DFT results

According to DD-PBE0 on HSE06 geometries, the Hᵢ-As(Si) associate in alpha-quartz SiO₂ (charge +1, spin 1/2, about C1 symmetry, nucleus: O with 2 Si at 1.60 to 1.61 Å, 4.13 Å from the atom with the most spin) (remark: this charge is never the stable one) has an isotropic ¹⁷O hyperfine coupling a of -5.01 MHz, an axial ¹⁷O hyperfine coupling b (A∥ = a + 2b) of -1.97 MHz, a quadrupole coupling eQVzz/h of ¹⁷O of -5.26 MHz and a net spin on the atom (in its Voronoi cell) of 0.010 electrons. At the r2SCAN on r2SCAN+rVV10 geometries level, a Pca2_1 ZrO₂ (101) slab in vacuum (8 cation layers) (polar axis c, with 1 × (O replaced by NH) on each face per 37 Å² cell) (remark: not checked against measurements; includes the effect of the field from its faces' net charge; it may have no barrier to the lower form; only metastable) shows an excess energy per surface area (mean of both faces, relative to the crystal and free NH3 and H2O at 0 K) of 2.360 J/m², an energy relative to the bulk monoclinic (P21/c) phase and free NH3 and H2O at 0 K of 732.8 meV per cation and an energy change from the bare film (per O replaced by NH, taking up NH3 and giving off H2O, negative if favorable) of 1.063 eV. At the rev-vdW-DF2//r2SCAN+rVV10 level, bis(dimethylamino)dimethylsilane adsorbed on amorphous MoO₃ slab with a surface OH density of 4.1 per nm², modeling the native oxide on molybdenum (1.46 nm² cell) (remark: not checked against measurements; an electron probably moves on adsorption; one patch of a glass that a learned potential made; the adsorbed molecule is an ion) shows a molecular adsorption energy (negative if bound) of -0.96 eV. At the ωB97M-V//ωB97X-D3(BJ) level, the gas-phase dissociative electron attachment e⁻ + YCl2(OMe) → YCl2⁻ + OCH3 (remark: not checked against measurements) shows a thermochemical threshold energy at 0 K of 3.47 eV. At the TASK on r2SCAN geometries level, 3C-SiC (F-43m) containing 1.5×10²¹ cm⁻³ of substitutional Sn_Si (3.12% of the Si sublattice) (periodic array of neutral dopants, at the undoped r2SCAN lattice, no spin-orbit coupling) (remark: the same calculation in HSE06 missed its lab check) shows a calculated change in the band gap on doping (between the host-like band edges) of -0.002 eV. According to PBE0-D3(BJ), gaseous GaCl3(PH3) has a dipole moment of 5.82 D, a HOMO energy of -8.70 eV, a calculated HOMO-LUMO gap of 7.41 eV, a zero-point energy of 80.7 kJ/mol, a standard entropy at 298 K of 400 J/(mol K) and a harmonic wavenumber of the strongest infrared band of 427 cm-1. At the B2GP-PLYP-D3(BJ)//ωB97X-D3(BJ) level, the gas-phase dissociative ionization e⁻ + Et2S → CH3CH2SCH2⁺ + CH3 + 2 e⁻ (parent molecule: diethyl sulfide) (remark: not checked against measurements) shows a thermochemical threshold energy at 0 K of 10.16 eV. According to RPBE ΔSCF on r2SCAN+rVV10 geometries, an O atom (bonded to 3 Al of the surface; one of 2 alike) of reacted O2 (split into 2 × O (on Al)) on bare Al(111) surface (coverage 0.91 per nm²) (remark: its lab check passed, but had no case like this; other products may be lower) has a core-level O 1s binding energy (from the Fermi level, calibrated to one measured line) of 530.92 eV.